Simulation summary

Oxygen substituting for carbon (site 2 of 5) in 15R-SiC (1 in 35) was studied in optB88-vdW (remark: doubtful: it includes the strain energy of another functional's geometry), where its energy of substitution equals -0.05 eV.

Within PET-OMAD-S (machine-learned potential), gallium substituting for gold in CaAu2In (Fm-3m, no. 225) (1 in 16) is found to have an energy of substitution of 0.42 eV.